First-principles data

Task: estimate the optB88-vdW//rev-vdW-DF2 result for N(CH$_3$)$_2$-precovered Mo(110) (4.5 N(CH$_3$)$_2$ per nm²) with adsorbed N$_2$O (surface cell area 1.12 nm²) (remark: the same calculation in rev-vdW-DF2 missed its lab check on clean surfaces; an adsorbed state may be short-lived; it may split as it lands).
Answer: E$_{ads}$ (negative if bound) -2.25 eV